Simulation summary

| compound | space group | functional | remark | result |
|---|---|---|---|---|
| Al2Hf5N3 (01-15) | R-3m | r²SCAN | - | E_vac − EF 3.67 eV |
| VW (001) | Cmmm | the study of adsorption in HSE06 (starting from r2SCAN's structures) | - | E_ads of CO (HSE06) -3.551 eV |
| Ba2O4Th | Pbam | r²SCAN | - | average volume per atom 19.3 Å³ per atom |
| Bi7Cu16HfO32 | C2 | r2SCAN+U | the magnetic order is undecided | total magnetic moment per atom 0.09 Bohr magnetons per atom |
| La7Ag8RhO16 | R-3m | B3LYP | - | average volume per atom 19.1 Å³ per atom |
| ErFe9Nb2 (11-20) | R-3m | r²SCAN | - | surface energy σ 2.43 J m-2 |
| Ba2InSe5Y | Cmc2_1 | r2SCAN+rVV10 | - | Wulff shape elongation 1.04 |
| ordered GaSb0.75As0.25 | P-43m | r2SCAN+rVV10 | - | average volume per atom 26.9 Å³ per atom |